Computed values

formula; space group; functional; electron density of states mass [m_e]; effective density of conduction states at 300 K [per cm³]; distance to the next conduction band [eV]; hole mass [m_e]; hole density of states mass [m_e]; effective density of valence states at 300 K [per cm³]
RaPbBr4; P4/mmm, No. 123; r2SCAN+rVV10; 0.45; 7.6e+18; 1.55; 1.3; 3.6; 1.7e+20